DFT results

r²SCAN+rVV10 gives a neutral Sb atom on Si's site in Si(001) surface with a 2×1 surface unit cell and Br termination (surface cell area 2.36 nm²) (remark: this method missed its lab check) a surface-layer segregation energy, referenced to the ninth layer, negative if favourable of -0.03 eV, a ΔE(9→2), negative when favorable of -0.07 eV, a layer-9-to-layer-3 segregation energy, inter-row position, negative values favour segregation of -0.04 eV, a layer-9-to-layer-3 segregation energy, beneath-dimer-row position, negative values favour segregation of 0.07 eV, a ΔE_seg (L9 → L4, trough site between dimer rows), <0 favourable of -0.09 eV and a ΔE(9→4) under a dimer row, negative when favorable of 0.10 eV. rev-vdW-DF2//r²SCAN+rVV10 predicts that a neutral Te atom on Si's site in clean Si(001)-2×1 treated in a periodic cell of four dimers (surface cell area 1.18 nm²) (remark: r2SCAN+rVV10 missed its lab check; includes a rearrangement of the surface) has a surface-layer segregation energy, referenced to the ninth layer, negative if favourable of -3.26 eV, a layer-9-to-layer-3 segregation energy, beneath-dimer-row position, negative values favour segregation of -0.71 eV and a ΔE(9→4) under a dimer row, negative when favorable of -1.29 eV.